Relaxed structures from a DFT study of As on Se's site at the Zn core of the 30° Shockley partial in ZnSe (F-43m)

They can include metastable forms and reference structures, such as a clean host or a free molecule. Learned potentials proposed many of the starting structures, and made any amorphous part.

The defect in the dipole's cell (AsSe287Zn288, charge +1), relaxed in r2SCAN:
576
Lattice="21.4935 -19.6491 0.9503 20.2659 19.6491 -1.1305 0 0 16.0278" pbc="T T T"
Se 11.01 9.391 -0.543
Zn 27.235 10.236 -0.515
Se 27.232 12.674 -0.473
Se 15.69 6.121 -0.384
Zn 24.954 6.96 -0.407
Se 17.988 9.39 -0.377
Se 24.932 9.404 -0.424
Zn 13.335 10.197 -0.441
Zn 20.302 10.211 -0.372
Se 13.36 12.659 -0.435
Zn 15.682 13.48 -0.36
Zn 22.628 13.494 -0.375
Zn 22.718 3.678 -0.269
Se 22.657 6.125 -0.348
Zn 18.006 6.936 -0.347
Se 20.316 12.666 -0.347
Se 22.678 15.949 -0.298
Zn 18.066 16.765 -0.26
Se 25.23 -0.424 -0.081
Zn 20.582 0.403 -0.107
Zn 27.491 0.451 -0.086
Zn 25.425 -2.881 0.112
Se 30.201 -3.643 0.225
Se 13.91 -6.969 0.329
Zn 30.181 -6.116 0.317
Zn 11.542 -2.891 0.279
Zn 9.286 -6.194 0.533
Se 9.278 -3.764 0.596
Zn 32.559 -2.799 0.574
Se 37.231 -3.711 0.664
Zn 4.724 -2.86 0.775
As 32.736 -0.425 0.798
Se 39.708 -0.424 0.819
Se 4.879 -0.405 0.948
Zn 9.402 0.363 0.947
Zn 37.404 0.396 0.861
Zn 2.578 0.431 0.999
Se 37.591 2.856 1.062
Zn 5.119 3.692 1.208
Zn 33.077 3.763 1.211
Zn 30.757 0.647 1.329
Se 33.065 6.196 1.276
Se 9.81 2.789 1.355
Zn 7.516 6.921 1.397
Se 30.735 3.041 1.471
Se 12.164 6.063 1.524
Zn 28.412 7.012 1.466
Se 28.403 9.443 1.477
Zn 26.081 13.486 1.546
Zn 12.174 3.577 1.56
Se 26.126 6.15 1.592
Zn 14.485 6.901 1.606
Se 14.495 9.367 1.57
Se 21.463 9.392 1.629
Zn 16.814 10.193 1.623
Zn 23.77 10.218 1.587
Se 16.84 12.654 1.641
Se 23.772 12.666 1.617
Se 16.942 2.851 1.713
Se 23.888 2.853 1.743
Zn 19.249 3.671 1.74
Zn 26.162 3.71 1.663
Se 19.181 6.121 1.662
Zn 21.488 6.942 1.654
Zn 19.158 13.479 1.661
Se 19.217 15.937 1.734
Zn 21.534 16.775 1.717
Se 14.846 -0.431 1.917
Se 21.758 -0.421 1.913
Se 28.681 -0.387 1.94
Zn 17.133 0.406 1.892
Zn 24.05 0.407 1.904
Se 24.268 -16.766 2.118
Zn 19.636 -15.951 2.139
Se 19.614 -3.683 2.073
Se 26.633 -3.671 2.135
Zn 14.971 -2.881 2.12
Zn 21.921 -2.872 2.067
Se 19.705 -13.496 2.21
Se 26.666 -13.5 2.232
Zn 22.022 -12.672 2.192
Se 22.042 -10.215 2.207
Zn 17.411 -9.397 2.245
Zn 24.362 -9.403 2.222
Se 17.377 -6.948 2.216
Se 24.352 -6.942 2.182
Zn 19.686 -6.135 2.167
Zn 26.675 -6.139 2.226
Zn 28.963 -2.862 2.162
Zn 15.115 -12.655 2.296
Se 29.021 -10.252 2.312
Se 15.101 -10.215 2.328
Se 31.357 -6.948 2.341
Zn 12.743 -6.156 2.336
Se 12.691 -3.72 2.284
Zn 31.34 -9.422 2.395
Zn 10.457 -9.415 2.483
Se 10.441 -6.981 2.527
Zn 33.696 -6.165 2.516
Se 33.743 -3.712 2.577
Zn 8.151 -2.924 2.616
Zn 36.075 -2.884 2.674
Zn 33.917 0.411 2.733
Se 5.836 -3.718 2.759
Zn 40.866 0.419 2.831
Se 8.299 -0.525 2.858
Se 36.234 -0.425 2.858
Se 1.403 -0.414 2.975
Zn 6.045 0.415 2.989
Zn 36.459 3.699 3.073
Se 6.287 2.854 3.216
Se 34.157 2.859 3.187
Zn 31.91 7.004 3.292
Zn 8.674 3.548 3.386
Se 8.678 6.049 3.404
Zn 29.557 3.818 3.476
Se 29.584 6.233 3.463
Zn 10.994 6.904 3.508
Se 11.007 9.38 3.46
Zn 27.232 10.232 3.494
Se 27.225 12.668 3.536
Se 13.408 2.821 3.609
Se 15.682 6.105 3.619
Zn 24.954 6.96 3.6
Se 17.985 9.382 3.629
Se 24.93 9.403 3.584
Zn 13.333 10.189 3.565
Zn 20.299 10.206 3.634
Se 13.363 12.653 3.573
Zn 15.687 13.473 3.646
Zn 22.626 13.489 3.631
Se 27.324 2.891 3.679
Zn 15.729 3.648 3.69
Zn 22.721 3.679 3.739
Se 22.657 6.126 3.66
Zn 17.998 6.926 3.657
Se 20.314 12.661 3.659
Se 22.673 15.944 3.707
Zn 18.076 16.765 3.747
Se 20.427 2.851 3.756
Se 11.345 -0.538 3.933
Se 18.3 -0.421 3.908
Se 25.22 -0.424 3.934
Zn 13.607 0.378 3.866
Zn 20.594 0.405 3.906
Zn 27.473 0.46 3.902
Se 20.782 -16.776 4.133
Zn 23.105 -15.942 4.12
Se 16.144 -3.69 4.128
Se 23.107 -3.683 4.086
Zn 18.442 -2.87 4.069
Zn 25.423 -2.881 4.114
Se 23.177 -13.487 4.192
Zn 18.559 -12.672 4.221
Zn 25.501 -12.67 4.224
Se 18.565 -10.22 4.244
Se 25.531 -10.209 4.232
Zn 20.88 -9.403 4.211
Se 20.856 -6.947 4.175
Se 27.867 -6.93 4.245
Zn 16.21 -6.138 4.222
Zn 23.171 -6.14 4.176
Se 30.209 -3.609 4.221
Se 16.247 -13.499 4.285
Zn 13.939 -9.407 4.339
Zn 27.859 -9.403 4.294
Se 13.909 -6.967 4.33
Zn 30.193 -6.101 4.317
Zn 11.529 -2.913 4.319
Se 11.625 -10.214 4.469
Zn 9.272 -6.19 4.55
Se 9.252 -3.763 4.622
Zn 32.574 -2.891 4.564
Se 37.242 -3.716 4.67
Zn 4.719 -2.872 4.785
Se 39.717 -0.424 4.83
Se 4.835 -0.414 4.94
Se 32.794 -0.411 4.865
Zn 37.418 0.409 4.854
Zn 2.551 0.437 4.984
Se 37.592 2.861 5.066
Zn 5.107 3.7 5.204
Zn 33.089 3.771 5.193
Se 33.063 6.196 5.28
Zn 30.757 0.646 5.401
Se 9.903 2.792 5.449
Zn 7.509 6.938 5.369
Se 30.754 3.02 5.464
Se 12.187 6.109 5.533
Zn 28.409 7.014 5.477
Se 28.401 9.442 5.487
Zn 12.211 3.646 5.582
Se 26.123 6.153 5.603
Zn 14.509 6.92 5.612
Se 14.505 9.381 5.578
Se 21.462 9.392 5.637
Zn 16.824 10.199 5.629
Zn 23.77 10.219 5.595
Se 16.847 12.658 5.649
Se 23.774 12.668 5.626
Zn 26.082 13.492 5.554
Se 16.934 2.849 5.714
Zn 19.243 3.668 5.744
Zn 26.157 3.715 5.675
Se 19.177 6.119 5.669
Zn 21.485 6.941 5.661
Zn 19.165 13.482 5.668
Se 19.225 15.94 5.742
Zn 21.543 16.78 5.725
Se 23.887 2.854 5.754
Se 14.811 -0.428 5.897
Se 21.761 -0.422 5.927
Se 28.699 -0.405 5.933
Zn 10.288 0.354 5.863
Zn 17.109 0.403 5.881
Zn 24.049 0.409 5.92
Se 24.26 -16.763 6.12
Zn 19.641 -15.949 6.145
Se 19.615 -3.684 6.083
Se 26.637 -3.671 6.142
Zn 14.974 -2.872 6.124
Zn 21.922 -2.873 6.076
Se 19.706 -13.495 6.218
Se 26.662 -13.492 6.227
Zn 22.024 -12.672 6.2
Se 22.043 -10.215 6.215
Zn 24.364 -9.403 6.231
Se 17.377 -6.95 6.223
Se 24.354 -6.942 6.189
Zn 19.686 -6.136 6.174
Zn 26.677 -6.142 6.235
Zn 28.967 -2.886 6.181
Zn 15.117 -12.656 6.297
Se 15.099 -10.216 6.334
Se 29.02 -10.239 6.306
Zn 17.41 -9.399 6.251
Se 31.357 -6.941 6.344
Zn 12.747 -6.176 6.345
Se 12.703 -3.74 6.294
Zn 31.343 -9.422 6.397
Zn 10.457 -9.424 6.487
Se 10.444 -6.992 6.528
Zn 33.697 -6.168 6.516
Se 33.743 -3.697 6.583
Zn 8.144 -2.881 6.656
Zn 36.094 -2.899 6.677
Se 5.839 -3.711 6.768
Zn 40.882 0.419 6.842
Se 8.201 -0.446 6.857
Se 36.255 -0.433 6.858
Zn 5.972 0.473 6.943
Zn 33.998 0.452 6.869
Se 1.424 -0.41 6.991
Zn 36.478 3.706 7.08
Se 6.281 2.899 7.21
Se 34.157 2.883 7.191
Zn 31.91 7.003 7.299
Zn 8.662 3.674 7.365
Se 8.667 6.132 7.395
Zn 29.564 3.804 7.482
Se 29.588 6.219 7.464
Zn 11.004 6.92 7.52
Se 11.01 9.394 7.469
Zn 27.233 10.237 7.503
Se 27.232 12.674 7.542
Se 13.443 2.847 7.619
Se 15.691 6.12 7.63
Zn 24.952 6.962 7.61
Se 17.989 9.389 7.637
Se 24.931 9.406 7.592
Zn 13.337 10.197 7.572
Zn 20.303 10.211 7.642
Se 13.362 12.663 7.577
Zn 22.629 13.495 7.638
Se 27.332 2.884 7.682
Zn 15.755 3.669 7.704
Zn 22.717 3.679 7.748
Se 22.655 6.127 7.668
Zn 18.006 6.935 7.667
Se 20.317 12.665 7.667
Zn 15.691 13.471 7.654
Se 22.679 15.949 7.716
Se 20.422 2.851 7.763
Zn 18.08 16.762 7.754
Se 18.282 -0.418 7.907
Se 25.237 -0.424 7.938
Zn 13.711 0.422 7.915
Zn 20.581 0.404 7.911
Zn 27.492 0.456 7.915
Se 11.469 -0.469 7.97
Se 20.786 -16.776 8.141
Zn 23.111 -15.944 8.131
Se 16.14 -3.69 8.133
Se 23.112 -3.681 8.093
Zn 18.438 -2.867 8.075
Zn 25.428 -2.881 8.124
Se 23.181 -13.488 8.201
Zn 18.561 -12.67 8.227
Zn 25.51 -12.679 8.235
Se 25.533 -10.215 8.24
Zn 20.88 -9.402 8.217
Se 20.857 -6.947 8.181
Zn 16.209 -6.139 8.227
Zn 23.173 -6.139 8.183
Se 30.207 -3.619 8.237
Se 16.246 -13.495 8.291
Se 18.565 -10.218 8.25
Zn 13.939 -9.411 8.348
Zn 27.864 -9.417 8.306
Se 13.91 -6.971 8.343
Se 27.867 -6.94 8.254
Zn 30.193 -6.115 8.33
Zn 11.541 -2.891 8.293
Se 11.624 -10.215 8.477
Zn 9.286 -6.194 8.547
Se 9.278 -3.763 8.61
Zn 32.567 -2.909 8.584
Se 37.243 -3.717 8.679
Zn 4.725 -2.86 8.789
Se 39.716 -0.425 8.832
Se 32.783 -0.419 8.861
Zn 37.426 0.413 8.872
Se 4.881 -0.404 8.961
Zn 2.582 0.433 9.011
Zn 9.401 0.363 8.96
Se 37.593 2.864 9.074
Zn 5.12 3.693 9.221
Zn 33.089 3.779 9.219
Se 33.065 6.2 9.287
Zn 30.756 0.654 9.431
Se 9.81 2.79 9.369
Zn 7.517 6.923 9.411
Se 30.758 3.022 9.477
Se 12.164 6.063 9.537
Zn 28.413 7.005 9.482
Se 28.404 9.436 9.491
Zn 12.174 3.577 9.574
Se 26.126 6.149 9.608
Zn 14.485 6.9 9.619
Se 14.496 9.367 9.583
Se 21.462 9.393 9.644
Zn 16.815 10.191 9.638
Zn 23.769 10.219 9.602
Se 23.772 12.667 9.633
Zn 26.08 13.488 9.56
Se 16.942 2.85 9.727
Zn 26.164 3.71 9.684
Se 19.179 6.121 9.677
Zn 21.486 6.943 9.669
Se 16.842 12.652 9.658
Zn 19.161 13.478 9.676
Zn 21.537 16.775 9.732
Se 23.891 2.853 9.758
Zn 19.247 3.671 9.755
Se 19.219 15.936 9.751
Se 14.845 -0.431 9.931
Se 21.764 -0.42 9.928
Se 28.706 -0.411 9.945
Zn 17.132 0.406 9.907
Zn 24.056 0.408 9.925
Se 24.27 -16.765 10.13
Se 19.615 -3.682 10.087
Se 26.638 -3.671 10.15
Zn 14.97 -2.882 10.134
Zn 21.922 -2.871 10.081
Zn 19.644 -15.946 10.151
Se 19.705 -13.494 10.224
Se 26.667 -13.498 10.245
Zn 22.024 -12.67 10.205
Se 22.043 -10.214 10.221
Zn 24.363 -9.402 10.236
Se 17.377 -6.948 10.23
Se 24.354 -6.941 10.195
Zn 19.686 -6.135 10.18
Zn 26.677 -6.142 10.242
Zn 28.97 -2.895 10.205
Zn 15.121 -12.654 10.308
Se 15.101 -10.216 10.341
Se 29.022 -10.249 10.326
Zn 17.412 -9.397 10.258
Zn 12.742 -6.157 10.349
Se 12.69 -3.721 10.297
Zn 31.341 -9.423 10.409
Se 31.357 -6.943 10.356
Zn 10.455 -9.416 10.495
Se 10.44 -6.983 10.54
Zn 33.696 -6.169 10.527
Se 33.743 -3.698 10.592
Zn 8.151 -2.923 10.63
Zn 36.093 -2.896 10.688
Se 5.836 -3.717 10.773
Zn 40.874 0.422 10.845
Se 8.3 -0.524 10.872
Se 36.258 -0.431 10.861
Zn 34 0.457 10.889
Se 1.408 -0.414 10.987
Zn 6.045 0.415 11.003
Zn 36.481 3.708 11.094
Se 6.287 2.854 11.23
Se 34.16 2.887 11.202
Zn 31.909 7.005 11.309
Zn 8.674 3.548 11.4
Se 8.678 6.049 11.417
Zn 29.569 3.796 11.511
Se 29.589 6.213 11.472
Zn 10.994 6.903 11.521
Se 11.007 9.379 11.474
Zn 27.232 10.232 11.506
Se 27.224 12.667 11.549
Se 13.407 2.821 11.623
Se 15.681 6.105 11.633
Zn 24.953 6.96 11.615
Se 17.984 9.383 11.644
Se 24.93 9.403 11.598
Zn 13.332 10.19 11.576
Zn 20.298 10.207 11.65
Se 13.36 12.655 11.582
Zn 22.625 13.49 11.646
Se 27.335 2.879 11.691
Zn 15.728 3.648 11.704
Se 22.656 6.126 11.674
Zn 17.997 6.926 11.672
Se 20.314 12.661 11.675
Zn 15.685 13.474 11.66
Se 22.672 15.944 11.723
Se 20.427 2.851 11.77
Zn 22.721 3.68 11.753
Zn 18.074 16.764 11.763
Se 11.345 -0.539 11.947
Se 18.3 -0.421 11.921
Se 25.242 -0.424 11.944
Zn 13.606 0.378 11.879
Zn 20.594 0.405 11.919
Zn 27.505 0.451 11.939
Se 20.784 -16.774 12.146
Zn 23.108 -15.942 12.134
Se 16.145 -3.69 12.142
Se 23.11 -3.681 12.099
Zn 18.442 -2.87 12.082
Zn 25.426 -2.882 12.134
Se 23.177 -13.487 12.205
Zn 18.563 -12.669 12.237
Zn 25.502 -12.671 12.238
Se 25.53 -10.21 12.246
Zn 20.881 -9.401 12.225
Se 20.857 -6.946 12.188
Zn 16.21 -6.138 12.235
Zn 23.173 -6.139 12.191
Se 16.248 -13.493 12.301
Se 18.566 -10.217 12.257
Zn 27.859 -9.406 12.31
Se 13.909 -6.968 12.343
Se 27.865 -6.933 12.261
Zn 30.193 -6.112 12.343
Se 30.209 -3.62 12.251
Zn 11.529 -2.914 12.333
Zn 13.939 -9.407 12.353
Se 11.624 -10.214 12.481
Zn 9.272 -6.191 12.564
Se 9.251 -3.763 12.636
Zn 32.573 -2.9 12.604
Se 37.237 -3.714 12.69
Zn 4.718 -2.872 12.8
Se 32.8 -0.424 12.847
Se 39.724 -0.424 12.84
Zn 37.431 0.414 12.888
Se 4.836 -0.413 12.955
Zn 2.551 0.437 13
Se 37.598 2.867 13.084
Zn 5.106 3.698 13.219
Zn 33.09 3.783 13.24
Se 33.064 6.206 13.294
Zn 7.508 6.935 13.383
Zn 30.799 0.636 13.519
Se 9.903 2.791 13.463
Se 30.763 3.014 13.499
Se 12.186 6.108 13.546
Zn 28.41 7.011 13.484
Se 28.402 9.44 13.496
Zn 12.21 3.646 13.596
Se 26.125 6.148 13.612
Zn 14.508 6.922 13.625
Se 14.502 9.382 13.59
Zn 16.821 10.202 13.644
Zn 23.769 10.219 13.609
Se 23.774 12.668 13.64
Zn 26.082 13.492 13.567
Se 16.933 2.849 13.728
Zn 26.162 3.709 13.69
Se 19.176 6.119 13.683
Zn 21.485 6.942 13.675
Se 21.462 9.392 13.651
Se 16.843 12.661 13.664
Zn 19.161 13.483 13.683
Zn 21.539 16.779 13.74
Se 23.889 2.852 13.763
Zn 19.242 3.668 13.758
Se 19.22 15.94 13.758
Se 14.811 -0.428 13.91
Se 21.764 -0.422 13.937
Zn 10.288 0.353 13.877
Zn 17.108 0.403 13.894
Zn 24.054 0.407 13.928
Se 28.715 -0.412 13.962
Se 24.259 -16.764 14.134
Se 19.615 -3.683 14.096
Zn 14.974 -2.872 14.138
Zn 21.922 -2.873 14.089
Zn 19.646 -15.947 14.16
Se 19.708 -13.493 14.232
Se 26.661 -13.494 14.241
Zn 22.026 -12.671 14.215
Se 22.043 -10.215 14.229
Zn 24.364 -9.404 14.246
Se 17.377 -6.948 14.237
Se 24.352 -6.943 14.203
Zn 19.687 -6.135 14.188
Se 26.633 -3.673 14.157
Zn 28.97 -2.9 14.226
Zn 15.119 -12.651 14.318
Se 15.1 -10.212 14.348
Se 29.018 -10.244 14.321
Zn 17.411 -9.396 14.266
Zn 26.675 -6.143 14.253
Se 12.703 -3.74 14.308
Zn 31.341 -9.427 14.413
Se 31.355 -6.952 14.363
Zn 12.747 -6.176 14.359
Zn 10.457 -9.425 14.502
Se 10.444 -6.993 14.541
Zn 33.693 -6.167 14.531
Se 33.731 -3.714 14.606
Zn 8.144 -2.881 14.67
Zn 36.066 -2.884 14.694
Se 5.839 -3.711 14.782
Se 8.2 -0.447 14.872
Se 36.251 -0.424 14.855
Zn 40.878 0.417 14.862
Se 1.421 -0.411 15.005
Zn 33.964 0.441 14.983
Zn 5.971 0.472 14.958
Zn 36.478 3.717 15.102
Se 6.28 2.898 15.224
Se 34.174 2.903 15.207
Zn 31.91 7.005 15.322
Zn 8.661 3.673 15.38
Se 8.666 6.129 15.41
Zn 29.564 3.818 15.516
Se 29.585 6.232 15.474
Zn 11.003 6.918 15.535
Se 13.443 2.847 15.633
Se 27.331 2.882 15.693
Zn 15.755 3.67 15.718
Se 20.423 2.851 15.775
Se 18.282 -0.418 15.919
Zn 13.711 0.422 15.929
Se 11.469 -0.47 15.984
Zn 23.108 -15.946 16.146
Se 16.141 -3.689 16.147
Se 23.109 -3.682 16.107
Zn 18.439 -2.867 16.089
Se 20.785 -16.777 16.157
Se 23.179 -13.491 16.215
Zn 18.565 -12.665 16.244
Zn 25.508 -12.682 16.249
Zn 20.882 -9.4 16.231
Se 20.857 -6.946 16.195
Zn 16.21 -6.138 16.241
Zn 23.172 -6.139 16.198
Se 16.253 -13.484 16.308
Se 18.567 -10.214 16.264
Se 25.529 -10.22 16.255
Zn 27.859 -9.424 16.321
Se 27.859 -6.951 16.268
Zn 13.939 -9.409 16.364
Se 11.624 -10.212 16.492
